First-principles data

r2SCAN+rVV10//rev-vdW-DF2 gives *Ti(CH3)Cl3 + *SiCl3 → *Ti(CH3)Cl2 + *SiCl4 on the mixed Si/Ti-terminated Ti5Si3(0001) surface (remark: this method puts whole depositions too far uphill; run without spin, with rev-vdW-DF2's change with spin added; the program warned about an electronic state) a reaction energy (each species adsorbed separately) of 0.64 eV. rev-vdW-DF2//r2SCAN+rVV10 predicts that the reaction O-H* + O-Ta(NtBu)(NEt2)2* → (O)2Ta(NtBu)(NEt2)* + HNEt2 (later ligand exchange; following O-H* + Ta(NtBu)(NEt2)3 → O-Ta(NtBu)(NEt2)2* + HNEt2; the grafted Ta is bonded to one O and two OH of the surface) on hydroxylated α-Al2O3(0001) surface with 15.3 nm⁻² of bridging OH (slab area 1.37 nm² per cell) (remark: r2SCAN+rVV10 missed its lab check on barriers; the path ends above the lowest product, and the step's own rise may be far lower) has an overall barrier (largest rise from any state to a later one, desorption included) of 1.79 eV. r2SCAN+rVV10 predicts that a shorted KNbO3 FeCAP (P4mm phase, (001) orientation) with NbO2-terminated SrNbO3(001) on both sides (17 cation planes thick, ending in KO, cubic perovskite SrNbO3 strained to fit the film, started as one domain, polarity named as it started) (remark: not checked against measurements; the film split into two opposed domains, so its polarization and field are only means; carriers spilled into the film in r2SCAN+rVV10, so barriers and fields reflect a pinned band edge, not the interface) has an out-of-plane zero-field polarization of the structure in the film's middle of 8.4 μC/cm². ωB97X-D3(BJ) gives the gas-phase abstraction pathway from Si(OCH3)4 + O to Si(OCH2)(OCH3)3 + OH a C-H distance (reacting bond in the first reactant) of 1.10 Å, a C-H Mayer bond order (reacting bond in the first reactant) of 0.97 and a Hirshfeld charge on the C at the reaction site in the first reactant of -0.02 e.